First-principles data

With r²SCAN, we obtain for K₄CdSF₄ (I4/mmm) an average volume per atom of 19 Å³ per atom.
With r²SCAN+U, we obtain for CaBiGaO₄ (Pbca) (spin-restricted) an average volume per atom of 16 Å³ per atom.